Calculated properties

ZnCu₂GeS₄ (space group Aem2) was studied in revM06, where its calculated energy gap equals 3.29 eV. Measurements on ZnCu2GeS4 (wurtz-stannite, Pmn21) find a band gap of 2.02 eV (300 K, indirect, average or recommended value).
Within AM05, YCo₂Si₂ (yttrium cobalt silicide) (space group I4/mmm) (under an applied pressure of 10 GPa) is found to have a N(E) within ~0.2 eV of E_F of 0.528 states/eV per atom.
Gd₃In₃Si (gadolinium indium silicide) (space group Imm2) was studied in DFT (PBEsol), where its net magnetic moment μ equals 3.19 Bohr magnetons per atom.
Within HSE06 hybrid DFT, Cu₂Cd₄S₅O (space group C2/m) (under an applied pressure of 5 GPa) is found to have a N(E) within ~0.4 eV of E_F of 0.114 states/eV per atom.